Calculated properties

Q: What does DFT-PBEsol give for C15 ZrFe2 in Fd-3m?
A: The calculated band gap is 0.00 eV.

Task: estimate the DFT-r2SCAN result for ordered In0.5Ga0.5Se0.25Te0.75 in Fmm2, no. 42 (+1.5% biaxial strain in the (100) plane).
Answer: calculated band gap 0.64 eV

Task: estimate the DFT-r2SCAN result for Li2CoNiO4 in I-4m2, no. 119.
Answer: calculated band gap 0.00 eV

Q: What does DFT-HSE06 give for ScIn2N3 in Cmc21, no. 36 (-0.5% uniaxial strain along [001]) (remark: doubtful: the step to a band edge, which was taken from another method's bands, may not hold here)?
A: The calculated band gap is 2.58 eV.